- bare ruthenium(0001), full inhibitor layer of aniline (bound by aniline → C6H6N* + ½ H2), 1.57 nm² periodic slab, molecular surface concentration 1.9 nm⁻²: r2SCAN+rVV10 (remark: this method missed its lab check on layers' densities and losses) mean per-molecule reaction energy (ΔE) -2.68 eV, ΔE_rxn for re-adsorbing the most weakly bound molecule -2.39 eV